First-principles data

Within PBE+U, orthorhombic Ni2MnIn3O9 [Cmcm, No. 63] is found to have a maximum atom-resolved spin moment of 2.600 μ_B.
tetragonal TiZrPbSrO6 [P4mm, No. 99] (uniaxial strain ε = -1.5% along [001]) was studied in HSE, where its calculated minimum direct band gap equals 3.769 eV.